DFT results

Formula; Symmetry; System; Functional; Cell volume per atom [Å3/atom]
LaRuPtSi2; P4/nmm; -; PBEsol; 17
BaYCuS3; Cmcm; -; r2SCAN; 23
FePt3Co12; P4/mmm; -; PBEsol; 11
SrMg2Zn2; I4/mmm; -; PET-OMat-S (machine-learned potential); 25
Mg2CdSnSe4; C2; -; SevenNet-l3i5 (machine-learned potential); 23
Ga5N3As2; C2; -; PBEsol; 15
Ca2CdO2I2; C2/m; -; LAK; 25
Ca3CuN2O; P4/mmm; +2% uniaxial strain parallel to [001]; LDA; 14
CuInCl4; C2/m; -; r²SCAN+D3(BJ); 23
SnGePb10; P3m1; -; MS0; 39
BaScAuTe3; Cmcm; -0.8% (001) biaxial strain; PET-OMat-S+D3(BJ) (machine-learned potential); 29
Hf5Pd; Cmmm; -0.5% uniaxial strain parallel to [100]; PET-OMAD-S (machine-learned potential); 20